Computed values

compound; system; theory; remark; result
O-vacancy defect with 2 added F near the interface of amorphous SiO2 on amorphous InGaZnO4, model 2; z = 3.2 Å into amorphous InGaZnO4, with z = 0 at interface 1; hybrid DFT (HSE06); "one site in one model; includes a wider rearrangement of the stack; not checked against measurements"; "passivation energy gain relative to 2 free F atoms (positive = bound), for charge 0 both with and without the added atoms 9.51 eV; total binding energy with respect to 2 isolated F atoms (positive = stable), Fermi level at the a-InGaZnO4 conduction band edge 9.51 eV"
an O vacancy with added 2 F near the interface of amorphous Al2O3 on amorphous InGaZnO4; 2.0 Å into the amorphous Al2O3 from interface 1; DFT (r2SCAN); "one site in one model; not checked against measurements"; passivation energy gain relative to 2 free F atoms (positive = bound), for charge 0 both with and without the added atoms 10.91 eV
oxygen vacancy with 2 incorporated fluorine atoms near the interface of amorphous HfO2 on amorphous In2O3; z = 1.0 Å into amorphous HfO2, with z = 0 at interface 1; hybrid DFT (HSE06); "one site in one model; a lower structure may be missing; not checked against measurements"; "total detachment energy of 2 F to free atoms, Fermi level at the valence band edge of amorphous In2O3 4.59 eV; binding energy against dissociation into 2 free F atoms (positive = bound), at E_F = E_V + E_g/2 of amorphous In2O3 6.63 eV; total binding energy with respect to 2 isolated F atoms (positive = stable), Fermi level at the a-In2O3 conduction band edge 8.66 eV"